First-principles data

Within r2SCAN, CsAu2In3 in P-3m1 is found to have a density of 7.68 g/cc, a signed distance to the hull of all other phases (positive above) of 51 meV atom⁻¹, a cohesive energy of 2.74 eV per atom and an electronic density of states at the Fermi level N(EF) of 0.27 per eV per atom.
Within r²SCAN+D4, Pt2Rh3O6 in P-3m1 is found to have an E_f of -0.7 eV per atom.